Relaxed structures from a DFT study of SiHCl3 adsorbed on Si-terminated PtSi(011) (axes b < a < c) precovered with 15.8 Si per nm²

They can include metastable forms and reference structures, such as a clean host or a free molecule. Learned potentials proposed many of the starting structures, and made any amorphous part.

A slab (Cl3HPt48Si74), relaxed in rev-vdW-DF2 with the first 48 atoms held:
126
Lattice="13.2958 0 0 -5.9615 11.8844 0 0 0 30" pbc="T T F"
Si 6.135 1.099 6
Si 12.101 1.52 6
Si 1.321 4.07 6
Si 7.286 4.491 6
Si -3.494 7.041 6
Si 2.472 7.462 6
Si 4.988 10.012 6
Si -2.342 10.433 6
Pt 3.877 0.831 6.859
Pt 8.06 2.352 6.859
Pt -0.938 3.802 6.859
Pt 3.245 5.323 6.859
Pt 7.544 6.773 6.859
Pt -1.569 8.294 6.859
Pt 2.729 9.744 6.859
Pt 6.912 11.265 6.859
Pt 10.164 0.376 7.21
Pt 1.167 1.826 7.21
Pt 5.35 3.347 7.21
Pt 9.648 4.797 7.21
Pt 0.535 6.318 7.21
Pt 4.834 7.768 7.21
Pt -4.279 9.289 7.21
Pt 0.019 10.739 7.21
Si 7.906 0.108 8.069
Si 10.422 2.658 8.069
Si 3.091 3.079 8.069
Si 5.607 5.629 8.069
Si -1.723 6.051 8.069
Si 0.793 8.601 8.069
Si 6.758 9.022 8.069
Si -4.021 11.572 8.069
Si 4.608 0.151 9.099
Si 7.124 2.701 9.099
Si -0.206 3.122 9.099
Si 2.31 5.672 9.099
Si 8.275 6.093 9.099
Si -2.505 8.643 9.099
Si 3.461 9.065 9.099
Si 5.977 11.615 9.099
Pt 0.567 0.984 9.958
Pt 4.866 2.433 9.958
Pt 9.049 3.955 9.958
Pt 0.051 5.405 9.958
Pt 4.234 6.926 9.958
Pt 8.533 8.376 9.958
Pt -0.58 9.897 9.958
Pt 3.719 11.347 9.958
Pt 6.952 0.451 10.275
Pt 11.157 1.958 10.278
Pt 2.111 3.392 10.282
Pt 6.351 4.929 10.301
Pt -2.696 6.368 10.29
Pt 1.512 7.901 10.316
Pt -3.316 10.869 10.302
Pt 5.83 9.365 10.378
Si 2.903 1.281 11.116
Si 8.895 1.698 11.114
Si -1.916 4.25 11.116
Si 4.077 4.642 11.055
Si -0.755 7.638 11.115
Si 1.767 10.206 11.11
Si 6.58 7.212 11.157
Si 7.732 10.633 11.261
Si -0.371 1.257 12.22
Si 0.739 4.674 12.208
Si 3.299 7.177 12.216
Si 9.261 7.606 12.198
Si -1.558 10.239 12.186
Si 4.439 10.534 12.208
Si 5.607 1.807 12.274
Si 8.047 4.276 12.27
Pt 10.628 0.918 12.956
Pt -3.885 9.86 13.034
Pt 0.431 11.509 13.013
Pt 1.545 2.568 13.072
Pt 10.068 5.516 13.128
Pt 0.983 6.907 13.079
Pt 5.226 8.428 13.188
Pt 3.588 0.475 13.279
Pt -1.179 3.441 13.298
Pt 3.153 4.935 13.26
Pt -1.683 8.022 13.32
Pt 2.495 9.345 13.27
Pt 8.049 2.011 13.354
Pt 7.329 6.426 13.374
Pt 6.762 10.979 13.652
Pt 5.989 3.8 13.774
Si 0.208 9.321 14.142
Si 3.811 2.756 14.192
Si 9.9 3.27 14.239
Si -0.962 5.78 14.18
Si 4.992 6.111 14.233
Si 7.587 8.733 14.239
Si 2.725 11.655 14.172
Si 1.323 0.475 14.395
Si 5.576 0.024 15.298
Si 11.197 0.274 15.384
Si -3.398 9.461 15.512
Si 1.026 2.756 15.604
Si 1.127 6.479 15.575
Si 4.404 8.428 15.573
Si 11.973 2.48 15.693
Si 10.165 5.525 15.696
Si 2.709 4.787 15.79
Si 8.067 6.584 15.802
Si 2.059 8.698 15.793
Si -2.709 11.659 15.781
Si 6.065 2.433 15.871
Si -1.462 8.276 15.921
Si 8.36 1.892 16.009
Si 6.126 10.018 16.034
Si 6.385 4.972 16.067
Si 3.152 11.569 16.502
Si 3.746 2.748 16.608
Si 4.48 6.292 16.645
Si 0.178 9.918 16.578
Si -0.992 6.101 16.746
Si 10.055 3.415 16.772
Si 8.032 8.742 16.77
Si 2.034 1.22 17.229
Cl 5.653 0.692 19.279
Cl -2.433 9.988 19.388
Cl 0.763 9.573 20.296
Si -0.818 10.867 20.291
H -1.171 11.219 21.679

A slab (Cl3HPt48Si74), relaxed in rev-vdW-DF2 with the first 48 atoms held:
126
Lattice="13.2958 0 0 -5.9615 11.8844 0 0 0 30" pbc="T T F"
Si 6.135 1.099 6
Si 12.101 1.52 6
Si 1.321 4.07 6
Si 7.286 4.491 6
Si -3.494 7.041 6
Si 2.472 7.462 6
Si 4.988 10.012 6
Si -2.342 10.433 6
Pt 3.877 0.831 6.859
Pt 8.06 2.352 6.859
Pt -0.938 3.802 6.859
Pt 3.245 5.323 6.859
Pt 7.544 6.773 6.859
Pt -1.569 8.294 6.859
Pt 2.729 9.744 6.859
Pt 6.912 11.265 6.859
Pt 10.164 0.376 7.21
Pt 1.167 1.826 7.21
Pt 5.35 3.347 7.21
Pt 9.648 4.797 7.21
Pt 0.535 6.318 7.21
Pt 4.834 7.768 7.21
Pt -4.279 9.289 7.21
Pt 0.019 10.739 7.21
Si 7.906 0.108 8.069
Si 10.422 2.658 8.069
Si 3.091 3.079 8.069
Si 5.607 5.629 8.069
Si -1.723 6.051 8.069
Si 0.793 8.601 8.069
Si 6.758 9.022 8.069
Si -4.021 11.572 8.069
Si 4.608 0.151 9.099
Si 7.124 2.701 9.099
Si -0.206 3.122 9.099
Si 2.31 5.672 9.099
Si 8.275 6.093 9.099
Si -2.505 8.643 9.099
Si 3.461 9.065 9.099
Si 5.977 11.615 9.099
Pt 0.567 0.984 9.958
Pt 4.866 2.433 9.958
Pt 9.049 3.955 9.958
Pt 0.051 5.405 9.958
Pt 4.234 6.926 9.958
Pt 8.533 8.376 9.958
Pt -0.58 9.897 9.958
Pt 3.719 11.347 9.958
Pt 6.953 0.45 10.278
Pt 11.158 1.958 10.278
Pt 2.111 3.392 10.281
Pt 6.351 4.928 10.3
Pt -2.693 6.37 10.292
Pt 1.511 7.902 10.316
Pt -3.316 10.869 10.3
Pt 5.829 9.365 10.378
Si 2.902 1.282 11.108
Si 8.896 1.698 11.114
Si -1.915 4.25 11.115
Si 4.076 4.642 11.056
Si -0.755 7.641 11.125
Si 1.767 10.205 11.111
Si 6.579 7.212 11.155
Si 7.731 10.633 11.26
Si -0.368 1.255 12.221
Si 0.741 4.669 12.207
Si 3.299 7.177 12.219
Si 9.262 7.604 12.196
Si -1.555 10.237 12.185
Si 4.435 10.531 12.209
Si 5.61 1.804 12.273
Si 8.05 4.274 12.269
Pt 10.631 0.916 12.954
Pt -3.888 9.857 13.026
Pt 0.431 11.508 13.019
Pt 1.55 2.568 13.075
Pt 10.072 5.518 13.125
Pt 0.979 6.902 13.07
Pt 5.223 8.431 13.195
Pt 3.586 0.472 13.264
Pt -1.177 3.436 13.296
Pt 3.159 4.933 13.262
Pt -1.681 8.032 13.335
Pt 2.486 9.344 13.272
Pt 8.054 2.011 13.355
Pt 7.327 6.422 13.368
Pt 6.764 10.978 13.654
Pt 5.993 3.797 13.774
Si 3.818 2.748 14.185
Si 9.905 3.27 14.239
Si -0.96 5.777 14.173
Si 4.997 6.109 14.235
Si 7.587 8.729 14.234
Si 0.206 9.332 14.169
Si 2.728 11.654 14.171
Si 1.327 0.472 14.393
Si 5.594 0.008 15.313
Si 11.205 0.272 15.382
Si -3.383 9.448 15.502
Si 1.037 2.742 15.612
Si 1.135 6.471 15.561
Si 4.409 8.423 15.583
Si 11.982 2.479 15.691
Si 10.161 5.523 15.688
Si 2.718 4.778 15.788
Si 8.063 6.577 15.797
Si 2.062 8.691 15.797
Si -2.696 11.65 15.765
Si 6.079 2.427 15.87
Si -1.447 8.271 15.942
Si 8.374 1.891 16.009
Si 6.133 10.014 16.037
Si 6.386 4.963 16.073
Si 3.161 11.565 16.499
Si 3.762 2.736 16.599
Si 4.488 6.285 16.645
Si 0.195 9.916 16.629
Si -0.99 6.078 16.73
Si 10.066 3.415 16.773
Si 8.043 8.736 16.76
Si 2.059 1.205 17.234
H 1.343 4.469 18.323
Cl 1.776 7.171 19.305
Si 1.757 5.136 19.577
Cl 3.644 4.521 20.081
Cl 0.45 4.665 21.073

A slab (Cl3HPt48Si74), relaxed in rev-vdW-DF2 with the first 48 atoms held:
126
Lattice="13.2958 0 0 -5.9615 11.8844 0 0 0 30" pbc="T T F"
Si 6.135 1.099 6
Si 12.101 1.52 6
Si 1.321 4.07 6
Si 7.286 4.491 6
Si -3.494 7.041 6
Si 2.472 7.462 6
Si 4.988 10.012 6
Si -2.342 10.433 6
Pt 3.877 0.831 6.859
Pt 8.06 2.352 6.859
Pt -0.938 3.802 6.859
Pt 3.245 5.323 6.859
Pt 7.544 6.773 6.859
Pt -1.569 8.294 6.859
Pt 2.729 9.744 6.859
Pt 6.912 11.265 6.859
Pt 10.164 0.376 7.21
Pt 1.167 1.826 7.21
Pt 5.35 3.347 7.21
Pt 9.648 4.797 7.21
Pt 0.535 6.318 7.21
Pt 4.834 7.768 7.21
Pt -4.279 9.289 7.21
Pt 0.019 10.739 7.21
Si 7.906 0.108 8.069
Si 10.422 2.658 8.069
Si 3.091 3.079 8.069
Si 5.607 5.629 8.069
Si -1.723 6.051 8.069
Si 0.793 8.601 8.069
Si 6.758 9.022 8.069
Si -4.021 11.572 8.069
Si 4.608 0.151 9.099
Si 7.124 2.701 9.099
Si -0.206 3.122 9.099
Si 2.31 5.672 9.099
Si 8.275 6.093 9.099
Si -2.505 8.643 9.099
Si 3.461 9.065 9.099
Si 5.977 11.615 9.099
Pt 0.567 0.984 9.958
Pt 4.866 2.433 9.958
Pt 9.049 3.955 9.958
Pt 0.051 5.405 9.958
Pt 4.234 6.926 9.958
Pt 8.533 8.376 9.958
Pt -0.58 9.897 9.958
Pt 3.719 11.347 9.958
Pt 6.952 0.451 10.275
Pt 11.157 1.958 10.278
Pt 2.112 3.392 10.282
Pt 6.351 4.929 10.301
Pt -2.696 6.368 10.29
Pt 1.512 7.901 10.316
Pt -3.316 10.869 10.302
Pt 5.83 9.365 10.378
Si 2.903 1.281 11.117
Si 8.894 1.698 11.114
Si -1.916 4.25 11.116
Si 4.077 4.642 11.055
Si -0.755 7.638 11.115
Si 1.767 10.206 11.11
Si 6.58 7.212 11.157
Si 7.732 10.633 11.261
Si -0.371 1.257 12.22
Si 0.74 4.673 12.208
Si 3.298 7.177 12.216
Si 9.26 7.606 12.198
Si -1.558 10.238 12.186
Si 4.438 10.534 12.208
Si 5.607 1.807 12.274
Si 8.047 4.276 12.27
Pt 10.628 0.918 12.956
Pt -3.885 9.86 13.035
Pt 0.431 11.509 13.013
Pt 1.546 2.568 13.072
Pt 10.068 5.516 13.127
Pt 0.983 6.907 13.079
Pt 5.225 8.428 13.189
Pt 3.588 0.475 13.279
Pt -1.179 3.441 13.298
Pt 3.153 4.935 13.26
Pt -1.683 8.021 13.32
Pt 2.495 9.345 13.27
Pt 8.049 2.011 13.354
Pt 7.328 6.425 13.374
Pt 6.761 10.979 13.651
Pt 5.989 3.799 13.774
Si 0.208 9.32 14.142
Si 3.811 2.756 14.193
Si 9.9 3.27 14.238
Si -0.962 5.78 14.18
Si 4.992 6.11 14.234
Si 7.586 8.732 14.239
Si 2.725 11.655 14.172
Si 1.323 0.474 14.395
Si 5.576 0.023 15.298
Si 11.197 0.274 15.384
Si -3.399 9.46 15.512
Si 1.026 2.755 15.604
Si 1.127 6.478 15.575
Si 4.404 8.428 15.574
Si 11.973 2.48 15.692
Si 10.164 5.526 15.696
Si 2.708 4.786 15.791
Si 8.066 6.583 15.802
Si 2.059 8.697 15.792
Si -2.709 11.659 15.781
Si 6.065 2.433 15.872
Si -1.463 8.275 15.921
Si 8.361 1.892 16.009
Si 6.126 10.018 16.033
Si 6.384 4.972 16.068
Si 3.152 11.569 16.502
Si 3.746 2.748 16.608
Si 4.48 6.291 16.645
Si 0.178 9.917 16.577
Si -0.992 6.101 16.747
Si 10.055 3.415 16.771
Si 8.031 8.742 16.769
Si 2.035 1.22 17.23
Cl 5.597 0.654 19.29
Cl -2.462 9.928 19.383
Cl 0.735 9.541 20.299
Si -0.859 10.82 20.294
H -1.22 11.163 21.682

A slab (Cl3HPt48Si74), relaxed in rev-vdW-DF2 with the first 48 atoms held:
126
Lattice="13.2958 0 0 -5.9615 11.8844 0 0 0 30" pbc="T T F"
Si 6.135 1.099 6
Si 12.101 1.52 6
Si 1.321 4.07 6
Si 7.286 4.491 6
Si -3.494 7.041 6
Si 2.472 7.462 6
Si 4.988 10.012 6
Si -2.342 10.433 6
Pt 3.877 0.831 6.859
Pt 8.06 2.352 6.859
Pt -0.938 3.802 6.859
Pt 3.245 5.323 6.859
Pt 7.544 6.773 6.859
Pt -1.569 8.294 6.859
Pt 2.729 9.744 6.859
Pt 6.912 11.265 6.859
Pt 10.164 0.376 7.21
Pt 1.167 1.826 7.21
Pt 5.35 3.347 7.21
Pt 9.648 4.797 7.21
Pt 0.535 6.318 7.21
Pt 4.834 7.768 7.21
Pt -4.279 9.289 7.21
Pt 0.019 10.739 7.21
Si 7.906 0.108 8.069
Si 10.422 2.658 8.069
Si 3.091 3.079 8.069
Si 5.607 5.629 8.069
Si -1.723 6.051 8.069
Si 0.793 8.601 8.069
Si 6.758 9.022 8.069
Si -4.021 11.572 8.069
Si 4.608 0.151 9.099
Si 7.124 2.701 9.099
Si -0.206 3.122 9.099
Si 2.31 5.672 9.099
Si 8.275 6.093 9.099
Si -2.505 8.643 9.099
Si 3.461 9.065 9.099
Si 5.977 11.615 9.099
Pt 0.567 0.984 9.958
Pt 4.866 2.433 9.958
Pt 9.049 3.955 9.958
Pt 0.051 5.405 9.958
Pt 4.234 6.926 9.958
Pt 8.533 8.376 9.958
Pt -0.58 9.897 9.958
Pt 3.719 11.347 9.958
Pt 6.952 0.45 10.28
Pt 11.158 1.958 10.277
Pt 2.11 3.391 10.283
Pt 6.349 4.929 10.304
Pt -2.694 6.369 10.291
Pt 1.511 7.903 10.317
Pt -3.316 10.868 10.3
Pt 5.83 9.365 10.377
Si 2.901 1.281 11.112
Si 8.895 1.698 11.117
Si -1.914 4.25 11.115
Si 4.075 4.643 11.053
Si -0.755 7.64 11.12
Si 1.767 10.206 11.113
Si 6.582 7.212 11.158
Si 7.733 10.633 11.259
Si -0.368 1.257 12.222
Si 0.74 4.672 12.208
Si 3.296 7.181 12.214
Si 9.264 7.607 12.198
Si -1.555 10.238 12.187
Si 4.435 10.535 12.207
Si 5.605 1.796 12.266
Si 8.059 4.276 12.268
Pt 10.63 0.919 12.954
Pt -3.885 9.861 13.031
Pt 0.433 11.508 13.023
Pt 1.547 2.57 13.082
Pt 10.073 5.519 13.128
Pt 0.982 6.906 13.076
Pt 5.225 8.431 13.184
Pt 3.588 0.474 13.269
Pt -1.177 3.44 13.297
Pt 3.154 4.936 13.258
Pt -1.679 8.028 13.327
Pt 2.491 9.346 13.273
Pt 8.053 2.015 13.36
Pt 7.331 6.428 13.377
Pt 6.763 10.979 13.649
Pt 5.98 3.8 13.724
Si 3.811 2.752 14.186
Si 9.906 3.273 14.242
Si -0.957 5.779 14.178
Si 4.987 6.122 14.223
Si 7.589 8.734 14.238
Si 0.209 9.328 14.166
Si 2.728 11.657 14.17
Si 1.327 0.471 14.396
Si 5.596 0.019 15.315
Si 11.201 0.278 15.382
Si -3.388 9.463 15.509
Si 1.042 2.745 15.623
Si 1.136 6.476 15.572
Si 4.408 8.427 15.573
Si 11.986 2.483 15.69
Si 10.175 5.527 15.696
Si 6.084 2.45 15.846
Si 2.72 4.785 15.789
Si 8.082 6.59 15.804
Si 2.063 8.696 15.802
Si -2.695 11.662 15.773
Si -1.453 8.277 15.93
Si 8.373 1.9 16.009
Si 6.397 4.978 16.018
Si 6.128 10.019 16.032
Si 3.155 11.571 16.498
Si 3.778 2.756 16.6
Si 4.497 6.288 16.642
Si 0.19 9.919 16.62
Si -0.982 6.097 16.742
Si 10.068 3.419 16.773
Si 8.039 8.749 16.77
Si 2.08 1.226 17.246
Cl 5.864 0.797 19.236
Cl 6.846 3.981 19.529
Cl 9.021 1.501 20.062
Si 7.075 2.086 20.27
H 6.697 2.069 21.695

A slab (Cl3HPt48Si74), relaxed in rev-vdW-DF2 with the first 48 atoms held:
126
Lattice="13.2958 0 0 -5.9615 11.8844 0 0 0 30" pbc="T T F"
Si 6.135 1.099 6
Si 12.101 1.52 6
Si 1.321 4.07 6
Si 7.286 4.491 6
Si -3.494 7.041 6
Si 2.472 7.462 6
Si 4.988 10.012 6
Si -2.342 10.433 6
Pt 3.877 0.831 6.859
Pt 8.06 2.352 6.859
Pt -0.938 3.802 6.859
Pt 3.245 5.323 6.859
Pt 7.544 6.773 6.859
Pt -1.569 8.294 6.859
Pt 2.729 9.744 6.859
Pt 6.912 11.265 6.859
Pt 10.164 0.376 7.21
Pt 1.167 1.826 7.21
Pt 5.35 3.347 7.21
Pt 9.648 4.797 7.21
Pt 0.535 6.318 7.21
Pt 4.834 7.768 7.21
Pt -4.279 9.289 7.21
Pt 0.019 10.739 7.21
Si 7.906 0.108 8.069
Si 10.422 2.658 8.069
Si 3.091 3.079 8.069
Si 5.607 5.629 8.069
Si -1.723 6.051 8.069
Si 0.793 8.601 8.069
Si 6.758 9.022 8.069
Si -4.021 11.572 8.069
Si 4.608 0.151 9.099
Si 7.124 2.701 9.099
Si -0.206 3.122 9.099
Si 2.31 5.672 9.099
Si 8.275 6.093 9.099
Si -2.505 8.643 9.099
Si 3.461 9.065 9.099
Si 5.977 11.615 9.099
Pt 0.567 0.984 9.958
Pt 4.866 2.433 9.958
Pt 9.049 3.955 9.958
Pt 0.051 5.405 9.958
Pt 4.234 6.926 9.958
Pt 8.533 8.376 9.958
Pt -0.58 9.897 9.958
Pt 3.719 11.347 9.958
Pt 6.953 0.45 10.278
Pt 11.158 1.958 10.277
Pt 2.111 3.392 10.281
Pt 6.351 4.928 10.3
Pt -2.693 6.37 10.292
Pt 1.511 7.902 10.316
Pt -3.316 10.869 10.3
Pt 5.829 9.365 10.378
Si 2.902 1.282 11.108
Si 8.896 1.697 11.114
Si -1.915 4.25 11.115
Si 4.076 4.642 11.056
Si -0.755 7.641 11.125
Si 1.767 10.205 11.111
Si 6.579 7.212 11.155
Si 7.731 10.633 11.26
Si -0.368 1.254 12.221
Si 0.741 4.669 12.207
Si 3.299 7.177 12.219
Si 9.262 7.604 12.196
Si -1.555 10.237 12.185
Si 4.435 10.531 12.209
Si 5.61 1.804 12.273
Si 8.05 4.274 12.269
Pt 10.631 0.915 12.954
Pt -3.888 9.857 13.026
Pt 0.431 11.508 13.02
Pt 1.55 2.568 13.075
Pt 10.072 5.518 13.125
Pt 0.979 6.902 13.069
Pt 5.223 8.431 13.195
Pt 3.586 0.472 13.263
Pt -1.177 3.436 13.295
Pt 3.16 4.933 13.262
Pt -1.681 8.032 13.335
Pt 2.486 9.344 13.272
Pt 8.054 2.011 13.355
Pt 7.327 6.422 13.367
Pt 6.764 10.978 13.654
Pt 5.994 3.796 13.774
Si 3.819 2.747 14.185
Si 9.905 3.269 14.239
Si -0.96 5.777 14.173
Si 4.997 6.108 14.235
Si 7.587 8.729 14.234
Si 0.206 9.332 14.169
Si 2.728 11.653 14.171
Si 1.327 0.472 14.393
Si 5.596 0.007 15.314
Si 11.205 0.271 15.381
Si -3.382 9.447 15.502
Si 1.036 2.742 15.611
Si 1.135 6.47 15.56
Si 4.41 8.423 15.584
Si 11.982 2.479 15.691
Si 10.161 5.522 15.688
Si 2.718 4.777 15.787
Si 8.063 6.576 15.797
Si 2.063 8.689 15.796
Si -2.695 11.649 15.764
Si 6.079 2.427 15.871
Si -1.446 8.271 15.943
Si 8.374 1.89 16.009
Si 6.134 10.014 16.038
Si 6.386 4.962 16.073
Si 3.161 11.565 16.499
Si 3.761 2.733 16.597
Si 4.488 6.284 16.646
Si 0.196 9.915 16.629
Si -0.99 6.077 16.729
Si 10.065 3.415 16.773
Si 8.044 8.735 16.759
Si 2.058 1.203 17.232
H 1.343 4.46 18.303
Cl 1.78 7.156 19.301
Si 1.753 5.119 19.561
Cl 3.636 4.496 20.07
Cl 0.438 4.643 21.048
